Simulation summary

Crystal & Symmetry & System & experiment & Method & Remark & Surface energy γ [J/m^2] \\
\hline
SrCu$_{2}$Sb$_{2}$ & P4/nmm & (100) face, 9.0 Å film & - & DFT-PBE & doubtful: it includes the strain energy of another functional's geometry & 0.64 \\
AlTaO4 & C2/m & (001) surface, 12.4 Å film & - & DFT-r2SCAN & doubtful: it includes the strain energy of another functional's geometry & 0.99 \\
GaAl3PSb3 & Cm & (010) surface, 4.2 Å film & - & PET-MAD-S 1.6 (machine-learned potential) & - & 0.54 \\
BaNCSCl & P2$_{1}$/m & (010) face, 9.1 Å film & - & PET-OMat-S (machine-learned potential) & - & 0.23 \\
rhombohedral Bi & - & (10$\bar{1}$1) face, 18.9 Å film & Bi (phase not stated): mean surface energy 0.501 J/m² (509 to 518 K) & DFT-PBE & - & 0.32 \\
Fe2P-type Pt$_{2}$Ge & - & (10$\bar{1}$0) face, 11.9 Å film & - & SevenNet-l3i5 (machine-learned potential) & - & 0.98 \\
Ag2GeO3 & Pmmn & (100) surface, 6.1 Å film & - & DFT-r2SCAN & - & 0.67 \\
CoNi$_{2}$Si$_{6}$ & Immm & (100) face, 7.6 Å film & - & vdW-DF-C09 & doubtful: it includes the strain energy of another functional's geometry & 1.80 \\
B2 CoAl & - & (110) face, 7.9 Å film & - & DFT (LDA) & - & 2.55 \\
HfTiNbN$_{3}$ & Imm2 & (010) face, 6.5 Å film & - & DFT-PBEsol & - & 1.58 \\
In & Im-3m & (110) surface, 5.4 Å film & In (I4/mmm): mean surface energy 0.63 J/m² (generally measured just below the melting point) & DFT-PBE & - & 0.34 \\
Sn2ZnO3 & C2/m & (100) surface, 8.9 Å film & - & DFT-PBEsol & - & 0.49 \\